With ωB97M-V/SMD//B3LYP-D4, we obtain for the aqueous cleavage of the Si-N bond of Si(OH)3-NHSiF3 (a cluster model of silicon nitride) by H3PO4 (3 further explicit waters, etchant at 1 mol/L, associative path) (remark: this method missed its lab check; ωB97M-V's Si-N barriers are far below those from measured etch rates) an electronic part (gas phase) of the Gibbs activation barrier at 25 °C of -35.2 kJ mol⁻¹, a continuum solvation component of the Gibbs free energy barrier at 25 °C of 31.9 kJ mol⁻¹, a vibrational zero-point term in the activation Gibbs energy at T = 25 °C of 9.5 kJ mol⁻¹, a thermal enthalpy correction to ΔG‡ (excluding ZPE) at 25 °C of -5.1 kJ mol⁻¹ and a contribution of the entropy of activation to ΔG‡ at 25 °C (−TΔS‡) of 68.6 kJ mol⁻¹.

Calculations on an O atom (of a hydroxyl; neighbours Zn at 1.93 Å (which has 4 O), Zn at 2.06 Å (4 O); H at 0.988 Å; 0.99 Å from the defect) at interstitial H (charge -1; as a hydroxyl; nearest metals Zn at 2.4 Å, Zn at 2.4 Å, Zn at 2.6 Å, Zn at 2.6 Å and Zn at 3.3 Å) in amorphous gallium zinc oxide with an atomic Ga:Zn ratio of 1:5 with LAK ΔSCF on r²SCAN geometries (remark: a learned potential made the glass; it may ionize in a larger cell; metals trap two of the electrons, and in HSE06 such forms are almost never as stable as charge +1; includes a lasting rearrangement of the glass; without the cell's charged background, about 0.2 eV higher per unit of positive charge) yield an O 1s chemical shift in binding energy, referenced to the average of all O sites in the defect-free film of 0.53 eV.

Calculations on Mg on C's site in C (space group Fd-3m) (in its lowest form at each charge) with HSE06 yield a change in defect formation energy at -1.5% volumetric strain under hydrostatic deformation, charge state -1, Fermi level at the VBM of 481 meV, a change in defect formation energy at +1.5% volumetric strain under hydrostatic deformation, charge state -1, Fermi level at the VBM of -474 meV, a change in defect formation energy at -2% biaxial strain in the (001) plane, most favorable orientation, charge state -1, Fermi level at the VBM of 913 meV, a change in defect formation energy at +2% biaxial strain in the (001) plane, most favorable orientation, charge state -1, Fermi level at the VBM of -1422 meV, a formation enthalpy change of the defect in charge state -1 with uniaxial loading along [110] to -1% strain, preferred orientation, Fermi energy at the valence-band edge of 177 meV and a formation enthalpy change of the defect in charge state -1 with uniaxial loading along [110] to +1% strain, preferred orientation, Fermi energy at the valence-band edge of -373 meV.

Calculations on the exchange reaction MoF₆(g) + Al(C₂H₅)₃(g) → Mo(C₂H₅)F₅(g) + Al(C₂H₅)₂F(g) with r²SCAN-D4//ωB97X-D3(BJ) (remark: not checked against measurements) yield an enthalpy barrier at 298 K with respect to the free reactants on the singlet potential energy surface of -24.1 kJ mol⁻¹.

With PBEsol + Boltzmann transport with a constant mean free path, we obtain for CaSn (space group Cmcm) (r2SCAN structure, axes c < a < b) (remark: the same calculation in r2SCAN missed its lab check) an apparent charge-carrier density from the modulus of the mean Hall constant at 295 K of 0.964 ×10²² cm⁻³ and a carrier Hall mobility normalised to a mean free path of 1 nm at 295 K of 2.46 cm²/Vs.

With LAK ΔSCF on r²SCAN geometries, we obtain for an O atom (neighbours In at 2.07 Å (which has 6 O), In at 2.15 Å (6 O), In at 2.26 Å (6 O)) in amorphous indium gallium oxide with an atomic In:Ga ratio of 3:1 (quenched structure 2, no defects) (remark: not checked against measurements; a learned potential made the glass) an O 1s chemical shift in binding energy, referenced to the average of all O sites in the defect-free film of -0.74 eV.

With LAK + Landauer transport, we obtain for the hcp Ru(10-10) / 6.9 F atoms per nm² / hcp Ru(10-10) junction (listed from the bottom up, close-packed rows parallel) (remark: the same calculation in r2SCAN missed its lab check on sharp joins of pure metals; an idealized interface; a lower structure may exist) a specific resistance of 0.728 fΩ m², an average reflection probability R of 50.8 % and a specific Landauer conductance (per unit area) of 0.6975 ×10¹⁵ S/m².

Calculations on Co on Si's site in diamond cubic Si (space group Fd-3m) (charge 0, spin 1/2, about C3v symmetry, nucleus: Si with 4 Si at 2.34 to 2.36 Å, 3.91 Å from the atom with the most spin, mean of 3 alike) with DD-PBE0 on HSE06 geometries (remark: not fully relaxed; may be spin-contaminated) yield a Voronoi atomic spin population ρ of 0.025 electrons.

With r²SCAN+rVV10, we obtain for perovskite BaTiO3 ((111) film at 0% biaxial strain, space group Cm) (remark: not checked against measurements; functionals give different space groups) an O character of the VBM of 0.99, a titanium character of the conduction-band-edge states of 0.90 and an oxygen character of the conduction-band-edge states of 0.09.

With ωB97X-D3(BJ), we obtain for gaseous Al(allyl)2 (name: bis(allyl)aluminium) a charge on the Al atom from Hirshfeld population analysis (HPA) of 0.30 e, a least positive Hirshfeld charge on one allyl ligand of -0.18 e, a most positive Hirshfeld charge on one allyl ligand of -0.12 e, a Hirshfeld spin population on the Al atom of 0.66, a lowest Hirshfeld spin population on one allyl ligand of 0.13 and a highest Hirshfeld spin population on one allyl ligand of 0.2.

Calculations on one Ar atom in SiO₂ in non-crystalline form (one amorphous cell, at its Si9O9 ring bottleneck, nearest atom 2.57 Å from the center in the gas-free matrix, minimum penetrant–matrix distance Ar–O 2.78 Å) with r²SCAN+rVV10 (remark: not checked against measurements; a learned potential made the glass) yield an overall permeation barrier along the optimal minimum-energy path (MEP) through the glass, referenced to the isolated gas species of 0.15 eV, a migration barrier from the lowest-energy site to the highest saddle point on the most favorable path through the glass of 0.40 eV and a ΔE_ZPE for the barrier to permeation of 0.02 eV.

Calculations on the gas-phase reaction GaF3(py) → GaF3 + pyridine (py: pyridine) with a collision-limit estimate on r²SCAN-D4//PBE0-D3(BJ) (remark: not checked against measurements) yield an upper-bound log10 k(p→∞) at 200 °C, with k in s⁻¹ of -1.0, an upper-bound log10 k(p→∞) at 300 °C, with k in s⁻¹ of 2.2 and an upper-bound log10 k(p→∞) at 400 °C, with k in s⁻¹ of 4.5.

Calculations on an H atom (no metal; nearest O at 2.10 and 2.52 Å) with the most spin in its sphere at interstitial H (charge 0; as unbonded H; nearest metals Zn at 2.3 Å, Ga at 2.5 Å, Zn at 2.7 Å, Ga at 2.7 Å and In at 2.7 Å) in amorphous InGaZnO_x (In/Ga/Zn molar ratio 1/2/1) with LAK on r²SCAN geometries (remark: a learned potential made the glass; this form is never the stable one in HSE06) yield a ¹H isotropic hyperfine parameter a of 1268 MHz, a ¹H hyperfine coupling tensor principal component (smallest in magnitude) of 1263 MHz, a second-strongest principal hyperfine coupling to the hydrogen-1 nucleus of 1270 MHz and a ¹H A-tensor principal value (largest by absolute value) of 1273 MHz.

With r²SCAN+rVV10, we obtain for AlMe3 adsorbed on hydroxylated monoclinic HfO2(-111), with 2.3 terminal OH and 2.3 bridging OH per nm² (adsorbed as the whole molecule, 0.76 per square nanometre) an energy cost of deforming the surface to its adsorbed geometry of 1.05 eV, an adsorbate deformation energy of 2.32 eV, a ΔE_int of the deformed adsorbate and slab of -5.54 eV and a change in nonlocal dispersion energy on adsorption of -0.48 eV.

Calculations on an In atom (neighbours O at 2.08, 2.12, 2.14, 2.20, 2.30 and 2.35 Å; nearest metal In at 3.04 Å; 4.64 Å from the defect) at an O vacancy (charge +1; the missing O was bonded to 3 In; nearest metals In at 2.0 Å, In at 2.1 Å, In at 2.5 Å, In at 3.4 Å and In at 3.7 Å) in am-In₂O₃ with LAK on r²SCAN geometries (remark: a learned potential made the glass; this form is never the stable one in HSE06) yield a s-like net spin within the atom's PAW radius of 0.001 electrons, an atomic p spin population (PAW sphere) of -0.001 electrons and a d-orbital spin population in the atom's PAW sphere of 0.000 electrons.

With LDA on r²SCAN+rVV10 geometries, we obtain for La in place of Hf paired with a vacancy of O at the 180° domain wall on (110) in polar orthorhombic (Pca21) HfO2 (with the tetragonal pattern reversed and the polar layers in register, charge +1, defect at (0, 0, 0) and (0.25, -0.25, 0.25) of the non-polar parent's cell, 3-fold O site, one defect per 73 Å² of wall) (remark: not checked against measurements; the wall slides freely from some places; uncorrected for its images' field, which can attract the wall) a binding energy of the defect to the domain wall, positive for attraction of 1.048 eV.

Calculations on outward diffusion of H at the Cu(111) surface (the most weakly bound atom of an adsorbed layer of 15.8 H atoms/nm² (8 per cell), with the others left on the surface, from its most stable site up to 2.15 Å deep to that on the surface) with rev-vdW-DF2 (remark: not checked against measurements; metastable, as a structure with another adatom moved lies lower) yield an overall energy barrier without zero-point correction of 0.11 eV, a ZPE correction to the activation energy of 0.05 eV and a kinetic prefactor (300 °C) of 7.5e+12 s⁻¹.

With LAK ΔSCF on r²SCAN geometries, we obtain for a Zn atom (neighbours O at 1.95, 1.99, 2.04 and 2.09 Å; nearest metal Ga at 2.78 Å; 2.13 Å from the defect) at an O vacancy (charge +2; the missing O was bonded to 1 Ga and 3 Zn; nearest metals Zn at 2.1 Å, Zn at 2.6 Å, Zn at 2.7 Å, Ga at 2.9 Å and In at 3.5 Å) in amorphous InGaZnO4 (remark: not checked against measurements; a learned potential made the glass; without the cell's charged background, about 0.2 eV higher per unit of positive charge) a Zn 2p chemical shift in binding energy, referenced to the average of all Zn sites in the defect-free film of 0.63 eV.

Calculations on the reaction Ti-O + H2O → Ti-OH + H-O of one molecule with one Ti-O bond in amorphous TiO2 (at one 1.77 Å bond picked as typical, with the attacked Ti bonded to 6 O, and the leaving O to 2 Ti at an angle of 155° to the bond, before the molecule comes) with r²SCAN+rVV10 (remark: a learned potential made the glass) yield an attacked-Ti Bader charge of 2.29 e and a leaving O Bader charge of -1.10 e.

With r2SCAN, we obtain for F at the N position (F_N) in wurtzite gallium nitride (defect charge of +2) an on-site force constant of F along the softest direction of 3.6 eV/Å², an on-site force constant of F along the intermediate principal axis of 3.7 eV/Å² and an on-site IFC of F (stiffest axis) of 3.7 eV/Å².

Calculations on gaseous WS3 (name: tungsten trisulfide) with ωB97X-D3(BJ) yield a charge on the W atom from Hirshfeld population analysis (HPA) of 0.53 e and a per-atom S Hirshfeld charge of -0.18 e.

With transition-state theory on optB88-vdW//r²SCAN+rVV10 (no better than guessing on published processes), we obtain for the initial uptake of MoO2Cl2 after the inhibitor butanethiol (100 Pa; a layer with a one-molecule gap in each cell wherever it stays) on pair of bare Cu(111) and, as its reference, amorphous HfO₂ with 6.7 OH/nm² (partial pressure of the precursor: 10 Pa) (remark: r2SCAN+rVV10 missed its lab check on sticking probabilities; first steps on ideal surfaces, not a film's selectivity; one patch of a glass that a learned potential made; the limits are for a further step that takes 1 s or no time; this approach missed its lab check on selectivity) a lower bound on log10 of the ratio of uptake rates, Cu(111) to HfO₂, at 250 °C of -9.5 and an orders of magnitude by which uptake on Cu(111) is faster than on HfO₂ at 250 °C, upper limit of 0.1.

Calculations on the gas-phase dissociative ionization e⁻ + BCpCl2 → BCl2 + Cp⁺ + 2 e⁻ with r²SCAN-D4//ωB97X-D3(BJ) (remark: not checked against measurements) yield a thermodynamic threshold (T = 0 K) of 11.51 eV.

With harmonic transition-state theory on optB88-vdW//rev-vdW-DF2, we obtain for Al(CH₃CH(CH₂)CH₃)3Cl* + Ir(CO)₃* → Al(CH₃CH(CH₂)CH₃)2Cl* + Ir(CH₃CH(CH₂)CH₃)(CO)₃* on the Al/Ir-terminated IrAl(110) surface (remark: the same calculation in rev-vdW-DF2 missed its lab check on barriers; a bond is so stretched that an adsorbate may be little more than its pieces; the barrier may be far too high, as the path may not begin at the reactant's lowest pose; the path may not begin at the reactant's pose) a log10 k_fwd (s⁻¹ per site, unit coverages) at 200 °C of -1.5, a log10 k_fwd (s⁻¹ per site, unit coverages) at 300 °C of 0.8 and a log10 k_fwd (s⁻¹ per site, unit coverages) at 400 °C of 2.4.